WMo<sub>2</sub>Co<sub>2</sub> (110) surface in I4mm, film 8.8 angstroms in thickness
functional: HSE06
remark: doubtful: it includes the strain energy of another functional's geometry
surface energy: 3.12 J/m^2

ScGe in P2<sub>1</sub>/m
functional: PET-OMat-S (machine-learned potential)
G<sub>Hill</sub>: 59.46 GPa
polycrystalline Young's modulus (Hill): 145.8 GPa
Hill-averaged Poisson ratio: 0.226
longitudinal sound speed in the polycrystalline material: 5.773 km s⁻¹
isotropic aggregate V<sub>S</sub>: 3.433 km s⁻¹
Debye temperature (elastic): 421.5 K

WCoNi<sub>2</sub>Si<sub>5</sub> (11-20) surface in P3m1, film 3.7 angstroms in thickness
functional: EV93
computed band gap E<sub>g</sub>: 0.00 eV

D03 Fe<sub>3</sub>Al, substitutional vanadium impurity at the Fe site (next to 4 Al and 4 Fe), 1 out of 24
functional: r²SCAN
remark: doubtful
N(E) within ~0.4 eV of E<sub>F</sub>: 0.753 states/eV per atom
near-E<sub>F</sub> spin polarization: -52.22 %
total magnetization of the cell: 51.73 μB
max. atomic spin moment m<sub>s</sub>: 2.540 μB

Ca<sub>2</sub>GaBi<sub>4</sub> in I4/mmm, neutral V<sub>Ga</sub>, periodic cell with 28 atoms
functional: v2-sregTM
remark: doubtful
N(E) within ~0.4 eV of E<sub>F</sub>: 0.449 states/eV per atom

orthorhombic Cu2GeSe3 in Imm2, P substituting for Se (next to 3 Cu and 1 Ge), 1 in 15
functional: PET-OMat-S (machine-learned potential)
substitution energy E<sub>sub</sub>: 0.59 eV

HfNiGe<sub>2</sub> (100) surface in P4/nmm, film 7.6 angstroms in thickness
functional: HISS+SOC
electron work function: 4.29 eV

Nb<sub>2</sub>AlSb<sub>3</sub> in P-4m2, neutral Al<sub>Sb</sub> (8-fold site), 24-atom supercell, referenced to the pure elements
functional: r²SCAN
E<sub>form</sub>: 0.02 eV

AgBi<sub>3</sub>O<sub>4</sub>Br<sub>2</sub> in Amm2
functional: GGA-PBEsol
lowest zone-center optical phonon frequency (negative if imaginary): 45.11 cm⁻¹

Zr<sub>3</sub>Nb<sub>2</sub>MoN<sub>6</sub> in P3m1, Ta<sub>Nb</sub> (site 2 of 2), 1 out of 8
functional: r²SCAN
lattice parameter a: 3.052 Å
lattice parameter c: 16.66 Å
average of the 6 shortest interatomic distances from the doping site: 2.204 Å
atomic volume change ΔΩ/Ω<sub>0</sub>: -0.048 %

Fe<sub>5</sub>Ir (010) surface in Cmmm, film 17.3 angstroms in thickness
functional: r²SCAN
net spin moment: 2.55 μ_B/atom

Ba2Sr2Zn in I4/mmm, (001) surface, 13.4 Å film
functional: HSE06
remark: doubtful: it includes the strain energy of another functional's geometry
surface energy: 0.36 J/m^2